{"compound": "Co3MnO8", "space_group": "No. 166", "system": "T = 600 K", "method": "r²SCAN+U+rVV10", "median speed (heat carriers along the worst direction) [km/s]": 1.4, "median lifetime (heat carriers along the worst direction) [ps]": 13}
{"compound": "NaMnAs", "space_group": "No. 129", "system": "T = 600 K", "method": "DFT (r2SCAN)", "median speed (heat carriers along the best direction) [km/s]": 1.7, "median lifetime (heat carriers along the best direction) [ps]": 3.8}